{"compound": "low-density a-InGaZnO4 model with ρ = 5.24 g·cm⁻³", "system": "Zn atom (bonded to 3 O and 1 H; to 3 O without the defect; 1.75 Å from the defect) at interstitial H (charge -1; as H on metal; nearest metals Zn at 1.7 Å, Zn at 1.8 Å, Ga at 3.3 Å, In at 3.5 Å and In at 3.6 Å)", "method": "r2SCAN", "remark": "not checked against measurements; a learned potential made the glass; usually not the lowest form at this charge; includes a lasting rearrangement of the glass; without the cell's charged background, about 0.2 eV higher per unit of positive charge; with the core hole its sign may differ", "initial-state Zn 1s core-level binding energy shift relative to the Zn average in the defect-free film [eV]": 0.21, "initial-state Zn 1s core-level shift (CLS) from the same atom's binding energy in the pristine structure [eV]": -0.01}